DFT results

When HF attack on cluster-modeled low-k organosilicate (SiF$_{3}$-CH$_{3}$) in water with Si-C bond rupture (no further explicit waters, etchant at 1 mol/L, direct path with no adduct) is calculated with ωB97M-V/SMD//B3LYP-D4 (remark: this method missed its lab check), the electronic energy of the reactant complex relative to the separated reactants is -7.1 kJ/mol, the electronic energy of the transition state relative to the separated reactants (Si-F forms, Si-C breaks and H transfer) is 139.4 kJ/mol and the electronic energy of the product complex relative to the separated reactants is -100.6 kJ/mol.

When yttrium-doped wurtzite AlN (25% of cation sites) with dopants filling consecutive basal planes in turn (stress-free, Al36Y12N48 cell) is calculated with r2SCAN+rVV10, the density is 3.879 g/cm³.

We ran RPBE//rev-vdW-DF2 on the reaction chain-C6* → CCCCC* + C* on Al/Rh-terminated RhAl(110) (chain-C6: a chain of bare carbon atoms) and found that its activation barrier from the adsorbed reactant is 2.43 eV.

We ran harmonic transition-state theory on optB88-vdW//rev-vdW-DF2 on *CH$_{3}$CH$_{2}$I → *C$_{2}$H$_{5}$ + *I over Co(0001) (remark: the same calculation in rev-vdW-DF2 missed its lab check on barriers; the barrier may be too low, as DFT didn't follow the whole path) and found that its log10 of the forward rate constant in s⁻¹ (200 °C) is 11.6, its log10 of the forward rate constant in s⁻¹ (300 °C) is 11.9, its log10 of the forward rate constant in s⁻¹ (400 °C) is 12.2, its log10 of the backward rate constant in s⁻¹ (300 °C, per site at unit coverages) is 1.8 and its log10 of the reaction probability per collision from the gas (300 °C) is 0.0.

When the sublimation Ga2(C2H7N2)2(Me)4(s) → Ga2(C2H7N2)2(Me)4(g) (C2H7N2 has SMILES CN(C)[NH-]) (molecular crystal, space group P-1, 1 formula unit per primitive cell) is calculated with rev-vdW-DF2 (remark: this method missed its lab check on differences between like compounds; probably too high, as the crystal has no thermal expansion or disorder), the sublimation entropy at 298 K and 1 bar is 226 J/(mol K).

When fluorinated monoclinic ZrO2(001), with 7.5 bridging F per nm² (1.07 nm² cell) is calculated with r2SCAN+rVV10, the highest occupied level of the slab's upper half (relative to vacuum) is -8.15 eV and the lowest unoccupied level of the slab's upper half (relative to vacuum) is -3.70 eV.

We ran r2SCAN+rVV10 on tricarbonyl(trimethylenemethane)ruthenium adsorbed on a full inhibitor layer of butanethiol (bound by BuSH → C4H9S* + ½ H2; 5.6 per nm²) on bare TiN(100) surface (1.78 nm² cell) (remark: not checked against measurements; its electronic state is in doubt; the reference layer relaxed to a lower form) and found that its molecular adsorption energy (negative if bound) is -0.30 eV.

We ran HSE06 on r2SCAN geometries on slip by 1/3[-12-10] on (10-10) in InN (P63mc) (between atomic planes 1.02 Å apart, between its closer planes) (remark: not checked against measurements) and found that its unstable stacking fault energy (also relaxed sideways) is 2154 mJ/m².

We ran r2SCAN-D4//ωB97X-D3(BJ) on the reactant complex of the gas-phase protolysis Ga(C2H5)3 + HCOOH → Ga(C2H5)2(HCOO) + C2H6 (singlet) (remark: not checked against measurements) and found that its enthalpy at 298 K relative to the separated reactants is -55.7 kJ/mol.

When the reaction Ni(Cp)* → Ni(cyclo[CCHCHCHCH])* + H* on Ni/Si-terminated NiSi(010) (axes b < a < c) is calculated with rev-vdW-DF2 (remark: this method puts whole depositions too far uphill), the reaction energy (each species adsorbed separately) is 0.23 eV.

When the reaction O-AlMe(OiPr)* → O-AlHMe* + Me2C=O (β-hydride elimination; following O-H* + AlMe2(OiPr) → O-AlMe(OiPr)* + CH4; the grafted Al is bonded to one O and one OH of the surface) on α-cristobalite SiO$_{2}$(101) with 4.9 single Si-OH groups per nm² (1.63 nm² cell) is calculated with transition-state theory on r2SCAN+rVV10 (remark: not checked against measurements; a higher saddle may lie on the way; the products lie above the transition state), the log10 of the rate constant of crossing the barrier in s⁻¹ (100 °C) is -16.7, the log10 of the rate constant of crossing the barrier in s⁻¹ (200 °C) is -10.3, the log10 of the rate constant of crossing the barrier in s⁻¹ (300 °C) is -6.1 and the log10 of the rate constant of crossing the barrier in s⁻¹ (400 °C) is -3.1.

We ran scalar-relativistic r2SCAN on a free pair of neutral iron and platinum atoms (lowest electronic state found, spin-unrestricted) and found that its expectation value of S² (0.7 Å apart) is 2.08, its expectation value of S² (0.8 Å apart) is 2.07, its expectation value of S² (0.9 Å apart) is 2.07, its expectation value of S² (1 Å apart) is 2.07, its expectation value of S² (1.1 Å apart) is 2.06 and its expectation value of S² (1.2 Å apart) is 2.00.

We ran r2SCAN with semicore states on a Zn atom (bonded to 4 O at 1.94 to 2.02 Å) (the 2nd highest in coupling of 3 such) in amorphous In-Zn oxide (In:Zn = 1:3) (defect-free, quenched sample 4) (remark: such values missed their lab check; a learned potential made the glass) and found that its quadrupole coupling C_Q of ⁶⁷Zn is -17.2 MHz.

When gaseous B(SiMe3)Cl2 (name: dichloro(trimethylsilyl)borane) is calculated with ωB97M-V without VV10//ωB97X-D3(BJ), the dipole moment is 1.50 D.

We ran rev-vdW-DF2 on the elementary step CHCHCCCHCHCC* → CCCHCHCC* + C$_{2}$H$_{2}$* on IrAl(110) with mixed Al/Ir termination (remark: not checked against measurements) and found that its reaction energy (each species adsorbed separately) is 0.04 eV.

When the aqueous cleavage of the Si-N bond of Si(NH2)2(OH)-NHSiH3 (a cluster model of silicon nitride) by H3PO4 with H3O⁺ (3 further explicit waters, etchant at 1 mol/L, its parts already together, associative path) is calculated with LC-ωPBE-D3(BJ)/SMD//B3LYP-D4 (remark: this method missed its lab check; no saddle was found, so a constrained structure stands in for it), the Gibbs energy of the fourth transition state relative to the separated reactants (Si-N breaks, 25 °C) is -50.8 kJ/mol.

When the Pd–H complex (Pd$_\text{Si}$–H$_\text{i}$) in Si (net spin 1 μB at charge 0 and 0 μB at charge -1) is calculated with HISS (remark: the spin is unsure; a lower electronic state was found; such values missed their lab check), the relaxation energy (charge 0, from the geometry of charge -1) is 0.23 eV and the relaxation energy (charge -1, from the geometry of charge 0) is 0.19 eV.

When the gas-phase dissociative ionization e⁻ + GaMe2(NEt2) → GaMe2 + NEt2⁺ (rearranged) + 2 e⁻ is calculated with ωB97M-V//ωB97X-D3(BJ) (remark: not checked against measurements), the thermochemical threshold energy at 0 K is 8.45 eV.

When the reaction Hf-N-H* + AlMe3 → Hf-N-AlMe2* + CH4 (next cycle's ligand exchange; following N-H* + HfCl4 → N-HfCl3* + HCl and then N-HfCl3* + NH3 → N-HfCl2(NH2)* + HCl and then N-HfCl2(NH2)* + NH3 → N-HfCl(NH2)2* + HCl and then N-HfCl(NH2)2* + NH3 → N-Hf(NH2)3* + HCl; the grafted Hf is bonded to one N and two NH2 of the surface) on β-Si3N4(0001) with 6.0 NH2 and 6.0 NH per nm² (1.50 nm² cell) is calculated with ωB97M-V//r2SCAN+rVV10 (remark: not checked against measurements), the adsorption energy before reaction (negative if bound) is -1.93 eV, the reaction energy (from the separated reactants to the separated products) is -2.33 eV, the reaction energy (from the separated reactants to the separated products, at the best site found) is -2.46 eV, the reaction energy (from the separated reactants to the adsorbed products, before desorption) is -2.49 eV and the desorption energy of the gaseous product is 0.16 eV.

When aqueous Ge–O cleavage of GeH$_{3}$-OH by the HF/H$_{3}$O⁺ pair (3 further explicit waters, etchant at 1 mol/L, its parts already together, associative path) is calculated with ωB97M-V/C-PCM//B3LYP-D4 (remark: this method missed its lab check), the Gibbs energy of the reactant complex relative to the separated reactants (25 °C) is 20.0 kJ/mol, the Gibbs energy of the intermediate relative to the separated reactants (adduct, 25 °C) is 4.3 kJ/mol, the Gibbs energy of the second transition state relative to the separated reactants (Ge-O breaks, 25 °C) is 10.9 kJ/mol and the Gibbs energy of the product complex relative to the separated reactants (25 °C) is 4.7 kJ/mol.

We ran non-spin-polarized r2SCAN+rVV10//rev-vdW-DF2 on the AlH(CH$_{3}$)F* → Al(CH$_{3}$)F* + H* step on an Al$_{3}$Ti(110) slab (remark: the same calculation in rev-vdW-DF2 missed its lab check; these minima needn't be the lowest) and found that its forward barrier from the local minimum just before the transition state is 0.387 eV and its reverse barrier from the local minimum just after the transition state is 0.119 eV.

When the gas-phase reaction TaH2 → TaH + H is calculated with a collision-limit estimate on ωB97M(2)//PBE0-D3(BJ) (remark: not checked against measurements; spin-orbit coupling is treated only roughly; a ground state's spin is unsure), the log10 of an upper bound on the high-pressure rate constant in s⁻¹ (200 °C) is -18.2, the log10 of an upper bound on the high-pressure rate constant in s⁻¹ (300 °C) is -12.4 and the log10 of an upper bound on the high-pressure rate constant in s⁻¹ (400 °C) is -8.3.

We ran r2SCAN-D4//ωB97X-D3(BJ) on the gas-phase ion-pair formation e⁻ + Si(SiMe3)F3 → Si(SiMe3)F2⁺ + F⁻ + e⁻ (remark: not checked against measurements) and found that its thermochemical threshold energy at 0 K is 10.27 eV.

We ran B2GP-PLYP-D3(BJ)//ωB97X-D3(BJ) on the gas-phase ion-pair dissociation e⁻ + TiCl(NH$_{2}$)$_{2}$ → Ti(NH$_{2}$)$_{2}$⁺ + Cl⁻ + e⁻ (remark: not checked against measurements) and found that its thermochemical threshold energy at 0 K is 7.89 eV.